Simulation summary

Within SG4, In2SiGeS6 (space group Cm) is found to have a calculated VBM–CBM gap of 1.09 eV.